Q: What does r2SCAN meta-GGA give for an O atom (bonded to 3 In and 1 Zn; 3.15 Å from the defect) at interstitial H (charge -1; as a hydroxyl; nearest metals Ga at 2.4 Å, In at 2.5 Å, In at 2.7 Å, In at 2.9 Å and In at 3.1 Å) in amorphous form of InGaZnO4 (remark: not checked against measurements; a learned potential made the glass; metals trap two of the electrons, and in HSE06 such forms are almost never as stable as charge +1; includes a lasting rearrangement of the glass; without the cell's charged background, about 0.2 eV higher per unit of positive charge; with the core hole its sign may differ)?
A: The ΔEB(O 1s, initial state) with respect to the pristine-film O average is -0.03 eV and the defect-induced initial-state shift in the O 1s binding energy of the same atom is -0.14 eV.

Q: What does r2SCAN meta-GGA give for an O atom (bonded to 2 In and 2 Zn; 3.97 Å from the defect) at interstitial H (charge +1; as a hydroxyl; nearest metals Ga at 2.4 Å, In at 2.7 Å, Ga at 2.8 Å, In at 2.8 Å and In at 2.8 Å) in a-InGaZnO (In:Ga:Zn = 4:2:3) (remark: not checked against measurements; a learned potential made the glass; without the cell's charged background, about 0.2 eV higher per unit of positive charge; with the core hole its sign may differ)?
A: The ΔEB(O 1s, initial state) with respect to the pristine-film O average is -0.12 eV and the defect-induced initial-state shift in the O 1s binding energy of the same atom is 0.15 eV.

Q: What does r2SCAN meta-GGA give for an O atom (bonded to 4 Ga; 3.64 Å from the defect) at interstitial H (charge -1; as a hydroxyl; nearest metals Ga at 2.4 Å, Ga at 2.4 Å, Ga at 2.5 Å, Ga at 2.5 Å and Ga at 2.6 Å) in a-GaZnO (Ga:Zn = 2:1) (remark: not checked against measurements; a learned potential made the glass; metals trap two of the electrons, and in HSE06 such forms are almost never as stable as charge +1; without the cell's charged background, about 0.2 eV higher per unit of positive charge; with the core hole its sign may differ)?
A: The ΔEB(O 1s, initial state) with respect to the pristine-film O average is 0.74 eV and the defect-induced initial-state shift in the O 1s binding energy of the same atom is 0.25 eV.

Task: estimate the r2SCAN meta-GGA result for an O atom (bonded to 3 In and 1 Zn; 3.06 Å from the defect) at an O vacancy holding two H (charge 0; as two H on metals; the missing O was bonded to 4 In; nearest metals In at 2.1 Å, In at 2.2 Å, In at 2.3 Å, In at 2.3 Å and In at 3.4 Å) in a-InGaZnO (In:Ga:Zn = 10:1:1) (remark: not checked against measurements; a learned potential made the glass; with the core hole its sign may differ).
Answer: ΔEB(O 1s, initial state) with respect to the pristine-film O average 0.12 eV and defect-induced initial-state shift in the O 1s binding energy of the same atom 0.02 eV

Q: What does r2SCAN meta-GGA give for an O atom (bonded to 3 In; to 3 In and 1 Ga without the defect; 2.56 Å from the defect) at an O vacancy holding one H (charge +1; as H on metal; the missing O was bonded to 4 In; nearest metals In at 2.0 Å, In at 2.4 Å, In at 2.5 Å, In at 2.6 Å and In at 3.2 Å) in amorphous In-Ga oxide (In:Ga = 3:1) (remark: not checked against measurements; a learned potential made the glass; without the cell's charged background, about 0.2 eV higher per unit of positive charge; with the core hole its sign may differ)?
A: The ΔEB(O 1s, initial state) with respect to the pristine-film O average is -0.14 eV and the defect-induced initial-state shift in the O 1s binding energy of the same atom is -0.18 eV.

Task: estimate the r2SCAN meta-GGA result for an O atom (bonded to 1 In, 1 Ga and 1 Zn; to 2 In, 1 Ga and 1 Zn without the defect; 3.43 Å from the defect) at interstitial H (charge -1; as a hydroxyl; nearest metals Zn at 2.3 Å, In at 2.4 Å, In at 2.7 Å, In at 2.8 Å and In at 3.0 Å) in amorphous In-Ga-Zn oxide (In:Ga:Zn = 3:1:2) (remark: not checked against measurements; a learned potential made the glass; metals trap two of the electrons, and in HSE06 such forms are almost never as stable as charge +1; includes a lasting rearrangement of the glass; without the cell's charged background, about 0.2 eV higher per unit of positive charge; with the core hole its sign may differ).
Answer: ΔEB(O 1s, initial state) with respect to the pristine-film O average 0.35 eV and defect-induced initial-state shift in the O 1s binding energy of the same atom 0.25 eV

Q: What does r2SCAN meta-GGA give for an O atom (bonded to 2 Ga and 1 Zn; 3.94 Å from the defect) at interstitial H (charge +1; as a hydroxyl; nearest metals Ga at 2.3 Å, Zn at 2.4 Å, Ga at 3.3 Å, Zn at 3.3 Å and Zn at 3.4 Å) in a-InGaZnO (In:Ga:Zn = 1:3:2) (remark: not checked against measurements; a learned potential made the glass; without the cell's charged background, about 0.2 eV higher per unit of positive charge; with the core hole its sign may differ)?
A: The ΔEB(O 1s, initial state) with respect to the pristine-film O average is 0.42 eV and the defect-induced initial-state shift in the O 1s binding energy of the same atom is 0.24 eV.

Task: estimate the r2SCAN meta-GGA result for an O atom (bonded to 2 Ga and 1 Zn; 3.09 Å from the defect) at interstitial H (charge -1; as a hydroxyl; nearest metals Zn at 2.5 Å, In at 2.7 Å, Ga at 2.7 Å, Ga at 2.9 Å and Ga at 3.0 Å) in a-InGaZnO (In:Ga:Zn = 2:1:2) (remark: not checked against measurements; a learned potential made the glass; it may ionize in a larger cell; metals trap two of the electrons, and in HSE06 such forms are almost never as stable as charge +1; includes a lasting rearrangement of the glass; without the cell's charged background, about 0.2 eV higher per unit of positive charge; with the core hole its sign may differ).
Answer: ΔEB(O 1s, initial state) with respect to the pristine-film O average 0.06 eV and defect-induced initial-state shift in the O 1s binding energy of the same atom -0.04 eV